Compound, Space group, Method, Result
LaGa₆, #125, DFT-r2SCAN, number of 4p electrons per gallium atom in filled states 2.0; barycentre of the filled part of the Ga 4p band referenced to the Fermi energy -3.61 eV
Rb₃Sc₂TiTe₆, #12, r2SCAN+rVV10, electron effective mass along [010] 2.0 mₑ; electron effective mass along a direction 3° from [100] 2.4 mₑ; electron effective mass at 3° from c* 7.8 mₑ
Sr₂PdAgP₂, #187, DFT-r2SCAN, L* 63; a* -6; b* -8; CIELAB chroma C* 11
SrAu₃Bi₃, #176, r2SCAN+rVV10, L* 80; a* 2; b* 1; CIELAB chroma C* 2